DFT results

When interstitial hydrogen near the interface between amorphous HfO2 and monolayer WS2 (0.4 Å inside 1L WS2 from interface #1, 1 O neighbours at charge +1, 1 Hf neighbours at charge -1) is calculated with HSE06+D3(BJ) (remark: one site in one model; a metastable level; its depth differs with its charge; this method missed its lab check; includes rebonding), the vertical level for charge 0 → -1 above the VBM of monolayer WS2 is 1.72 eV, the relaxation energy after the vertical transition from charge 0 to -1 is 1.18 eV and the mass-weighted displacement ΔQ between charge states 0 and -1 is 10.4 amu^½ Å.